DFT results

| crystal | case | theory | V-Si internuclear distance across the new bond in the optimized product structure [Å] |
|---|---|---|---|
| H-saturated Si(100)-(2×1) dimer surface, one H per dimer atom | reaction Si-H* + VO(OiPr)3 → Si-VO(OiPr)2* + iPrOH (ligand exchange on a hydrogen-ended surface), lateral cell area of 1.18 nm² | r²SCAN+rVV10 | 2.50 |